Calculations on the reaction cyclo[CH(SiH3)CHCHCHCH]* → cyclo[CH(SiH2)CHCHCHCH]* + H* on Si-terminated MnP-type RhSi(011) (axes b < a < c) with rev-vdW-DF2 (remark: the barrier may be too low, as DFT didn't follow the whole path; it probably has a faster way to split) yield a Si-H separation at the saddle point for the dissociating bond of 2.01 Å, an imaginary frequency of the transition state (magnitude, rigid slab) of 443 cm-1, a net QTAIM charge on the adsorbate in the transition state of -1.05 e and a ΔZPE‡ (forward) of -0.04 eV. Calculations on the second transition state in the aqueous cleavage of the Si-O bond of SiF2-O in the ring SiF2O(SiH2O)2 (a cluster model of strained SiO2) by H3PO4 (3 further explicit waters, etchant at 1 mol/L, associative path; at this point: H transfer) with B3LYP-D4/C-PCM yield a silicon–oxygen separation along the bond to the leaving group of 1.890 Å and an imaginary-mode frequency ν_i (magnitude) of 491 cm-1. Calculations on gaseous Al(OEt)3 (name: triethoxoaluminium) with r²SCAN-D4//ωB97X-D3(BJ) (remark: not checked against measurements) yield an IP_vert of 9.06 eV, an IP_ad of 8.84 eV, an AEA of 0.33 eV and a vertical detachment energy (VDE) of the anion of 1.42 eV. Calculations on a Zn atom (bonded to 3 O and 1 H; to 4 O without the defect; 1.69 Å from the defect) at interstitial H (charge -1; as H on metal; nearest metals Zn at 1.7 Å, Zn at 1.7 Å, Ga at 2.8 Å, Zn at 3.4 Å and Ga at 3.5 Å) in amorphous InGaZnO4 with DFT-r2SCAN (remark: such values missed their lab check; a learned potential made the glass; usually not the lowest form at this charge; includes a lasting rearrangement of the glass; the sign means little, as η is near 1) yield a ⁶⁷Zn quadrupole coupling C_Q (eQV_zz/h) of -21.1 MHz and an asymmetry parameter η of the electric field gradient tensor of 0.97. Calculations on CH2CHCHCH2/C54-TiSi2(111) (Si-terminated) with r²SCAN+rVV10//rev-vdW-DF2 (remark: the same calculation in rev-vdW-DF2 missed its lab check) yield a binding energy to the surface (negative if bound) of -1.35 eV and a formation energy ΔE_f with respect to gaseous CH4 and H2 of 4.00 eV. With r²SCAN + Landauer transport, we obtain for the (11-21) twin boundary in WC-type WC (remark: this method missed its lab check on pure metals' clean boundaries) an AR of 4.76 fΩ m², an average reflection probability R of 56.6 % and a Landauer–Büttiker conductance per unit area of 0.1190 ×10¹⁵ S/m². With ωB97M-V//ωB97X-D3(BJ), we obtain for gaseous Hf(SiCl3)Cl3 (name: trichloro(trichlorosilyl)hafnium) a r_rms (ionized orbital, vertical ionization) of 2.1 Å. Calculations on the MoO2Br2···CH3OH reactant complex on the gas-phase addition pathway to MoO(CH3O)(OH)Br2 (singlet) with ωB97M-V//ωB97X-D3(BJ) (remark: not checked against measurements) yield a relative enthalpy ΔH at 298 K (isolated reactants taken as zero) of -47.0 kJ mol⁻¹.